Computed values

With rev-vdW-DF2, we obtain for N2O adsorbed on Mo(110) precovered with 2.7 CH2CHCH2 per nm² (1.12 nm² cell) (remark: an adsorbed state may be short-lived; it may split as it lands) a closest N(ads)–Mo(surf) contact of 2.05 Å, a closest O(ads)–Mo(surf) contact of 2.02 Å, a r(N–N) within the adsorbate of 1.32 Å and an adsorbate N–O bond length of 1.57 Å.